DFT results

Calculations on Pt4NiCo5 (space group No. 65) with AM05 (remark: doubtful: it includes the strain energy of another functional's geometry) yield an E_f of -0.03 eV atom⁻¹. Calculations on Sn substituting for Nb in Nb3Mo5 (space group Im-3m) (1 in 12) with DFT-PBEsol yield a mean density of states in a window of roughly ±0.4 eV centred on EF of 0.660 states/eV per atom. With DFT-PBEsol, we obtain for a Ga_Sn center in Pd2CuSn (space group No. 123) (site fraction 1/8) a ΔE_sub of -0.27 eV. With vdW-DF3-opt1, we obtain for the (101) surface of CaGe3 (space group I4/mmm) (12.6 Å film) a mean density of states in a window of roughly ±0.2 eV centred on EF of 0.427 states/eV per atom. With DFT (LDA), we obtain for a two-dimensional structure of W2SnTe2S2Se2 a vacuum work function of 5.13 eV. With optB86b-vdW, we obtain for a neutral H_i center in Pt2NiCuAl2 (space group No. 160) (24-site supercell) a mean density of states in a window of roughly ±0.4 eV centred on EF of 0.533 states/eV per atom. Calculations on a Lu_Pb center in PbSe2 (space group No. 140) (x_Lu = 6.25%) with N12 yield a calculated electronic gap between occupied and empty levels of 0.000 eV. With AM05, we obtain for O substituting for N in antiferroelectric NaCN (space group Pmmn) (1 in 16) a net spin magnetic moment per cell of 1 Bohr magnetons and a largest atomic spin magnetic moment of 0.288 Bohr magnetons. With DFT-HSE06, we obtain for Co5Pd2(1 0 0) (space group No. 12) (8.4 Å thick layer) a calculated energy gap of 0.00 eV. Calculations on SrMgCu2P2 (space group No. 12) with DFT-r2SCAN yield a mass density of 4.710 g/cm³, an avg. NN distance rNN of 2.532 Å and a Mg–neighbour distance averaged over the 12 closest atoms of 2.819 Å. With DFT-HSE06, we obtain for ScAlSe2Te (space group No. 44) a calculated energy gap of 1.34 eV. With PET-OMAD-S (machine-learned potential), we obtain for Zn2SiSe4 (space group No. 122) a volume per atom of 22.7 Å³/atom. With DFT-PBEsol, we obtain for the (100) surface of V2In (space group I4/mmm) (4.7 Å film) a mean density of states in a window of roughly ±0.2 eV centred on EF of 0.925 states/eV per atom. With PET-OMat-S (machine-learned potential), we obtain for AgCu2In4 (space group No. 42) (remark: doubtful: it relaxed to a cell whose proportions differ from the given one's by over 8%) a volume per atom of 20.5 Å³/atom. With DFT-HSE06, we obtain for a sheet of Cu2TeCl6 an ionisation energy of 6.87 eV. Calculations on a Sn_Sb center in Bi2Sb2S3 (space group No. 166) (site fraction 1/8) with HSE06+D3(BJ) (remark: doubtful: it includes the strain energy of another functional's geometry) yield a ΔE_sub of 0.53 eV. Calculations on TaAs2(0 1 0) (space group No. 12) (10.1 Å thick layer) with DFT-r2SCAN yield a vacuum work function of 4.64 eV. Calculations on the (100) surface of Ga4P3Sb (space group I-42m) (8.4 Å film) with DFT-HSE06 (remark: doubtful: it includes the strain energy of another functional's geometry) yield an E_surf of 1.09 J/m². With rVV10, we obtain for I substituting for Te (next to 1 Pd, 2 Pt and 1 Se) in PtPdTe2Se2 (space group Pc) (1 in 8) (remark: doubtful: it includes the strain energy of another functional's geometry) a ΔE_sub of 0.13 eV. With optB86b-vdW, we obtain for Pd2NiAu3Sn6 (space group No. 12) a mean density of states in a window of roughly ±0.4 eV centred on EF of 0.405 states/eV per atom. Calculations on an In_Si center in Fe2GaSi (space group No. 123) (site fraction 1/8) with HISS yield a mean density of states in a window of roughly ±0.4 eV centred on EF of 0.220 states/eV per atom, a spin polarization ratio near the Fermi energy of -31.30 % and a largest atomic spin magnetic moment of 2.395 Bohr magnetons. With DFT-PBEsol, we obtain for Co2Ni2Cu3 (space group No. 8) a magnetization M of 0.56 μB/atom. With DFT-PBEsol, we obtain for CaCO3-IIIb(0 1 0) (12.1 Å thick layer) an ionisation energy of 6.26 eV. Calculations on a (010) thin film of Fe2Zr3Si4 (slab thickness of about 8 Å, indexed in the ordered cell, Fe atoms nearest the surface replaced with Co) with HISS yield a magnetization M of 0.41 μB/atom. Calculations on Pd2OCl2 (space group No. 141) with DFT-HSE06 yield a calculated maximum bandgap in the neighbourhood of the Fermi energy of 2.493 eV and a calculated electronic gap between occupied and empty levels of 2.493 eV. Calculations on IrPTe (space group No. 31) with DFT-PBEsol yield a wavenumber of the lowest-lying optical phonon at the Brillouin zone centre (negative if imaginary) of 100.5 cm-1, an ε∞ (isotropic average) of 18.49 and a directionally averaged long-wavelength refractive index of 4.300. With DFT-HSE06, we obtain for Ag substituting for Pd (site 2 of 2) in BaPd3Ge (space group Imma) (1 in 18) a mean density of states in a window of roughly ±0.4 eV centred on EF of 0.353 states/eV per atom. Calculations on a Si_C center in Sc2RuAgC (space group No. 123) (site fraction 1/6) with HSEsol yield a mean density of states in a window of roughly ±0.4 eV centred on EF of 0.429 states/eV per atom. With DFT-r2SCAN, we obtain for VNbO4(0 0 1) (space group No. 12) (12.5 Å thick layer) an electron affinity of 3.93 eV. Calculations on Cd4HgTe5 (space group No. 119) with DFT-HSE06 yield an a-axis lattice constant of 4.644 Å, a unit-cell edge length c of 32.77 Å, a mass density of 6.052 g/cm³, an avg. NN distance rNN of 2.842 Å and a minimum distance between any two atoms of 2.841 Å. With DFT-HSE06, we obtain for PdCrO4 (space group No. 109) a mean density of states in a window of roughly ±0.4 eV centred on EF of 0.011 states/eV per atom and a largest atomic spin magnetic moment of 1.849 Bohr magnetons. Calculations on Rh2Pt(1 0 0) (space group No. 62) (5.4 Å thick layer) with HSE12s yield a vacuum work function of 5.01 eV.